{"formula": "hydroxylated monoclinic HfO2(-111) surface (2.3 terminal OH/nm², 2.3 bridging OH/nm²)", "case": "surface O atom (bonded to Hf, and to Hf of the adsorbate; accepting an H bond from O; 0.1 Å above the adsorbate-free surface's top heavy atom) beside the adsorbed product of the step O-H* + Hf(MeCp)2Me(OMe) → O-Hf(MeCp)2(OMe)* + CH4, adsorbed at a surface density of 0.76 × 10¹⁴ per cm²", "xc": "PBEsol ΔSCF on r²SCAN+rVV10 geometries", "remark": "its lab check passed, but had no case like this; the product may have lower forms", "O 1s core-level binding energy (CLBE, from the surface's pre-adsorption vacuum level, aligned to one measured peak) [eV]": 534.93, "O 1s chemical shift referenced to the substrate's own O 1s line [eV]": -0.42}
{"formula": "OH-terminated α-cristobalite SiO2(101) bearing 4.9 single Si–OH groups per square nanometer", "case": "surface O atom (bonded to Si; accepting an H bond from N, accepting an H bond from O; level with the adsorbate-free surface's top heavy atom) beside reacted Zr(NMe2)4 (turned into C8H26N4Zr (with H2 from the slab, on O)), adsorbed at a surface density of 0.61 × 10¹⁴ per cm²", "xc": "PBEsol ΔSCF on r²SCAN+rVV10 geometries", "remark": "its lab check passed, but had no case like this; other products may be lower", "O 1s core-level binding energy (CLBE, from the surface's pre-adsorption vacuum level, aligned to one measured peak) [eV]": 535.13, "O 1s chemical shift referenced to the substrate's own O 1s line [eV]": -2.81}